DFT results

As2In3KTe2 (space group No. 115) | r2SCAN meta-GGA | density ρ 4.609 g/cc | average distance from each atom to its closest neighbor 2.789 Å | cell parameter a 4.421 Å | lattice parameter c 14.54 Å | mean bond length between the K site and its 4 nearest neighbours 3.397 Å
As2In3P (space group No. 186) | r2SCAN meta-GGA | density ρ 5.277 g/cc | average distance from each atom to its closest neighbor 2.601 Å | cell parameter a 4.262 Å | lattice parameter c 21.02 Å | mean bond length between the In site and its 4 nearest neighbours 2.616 Å
MgZrIrIn (space group F-43m), +3% biaxial strain in the (001) plane | r2SCAN meta-GGA | density ρ 9.580 g/cc | average distance from each atom to its closest neighbor 2.879 Å | min. Ir–1NN distance 2.879 Å | distance from Ir to its farthest first-shell neighbor 2.879 Å | strain perpendicular to the (001) plane -3.833 %
Ag2AuHf3Zn6 (space group No. 71) | DFT (PBEsol) | density ρ 11.61 g/cc | average distance from each atom to its closest neighbor 2.734 Å | cell parameter a 4.484 Å | lattice parameter b 6.355 Å | lattice parameter c 13.46 Å | average distance between Ag and its 8 nearest neighbours 2.756 Å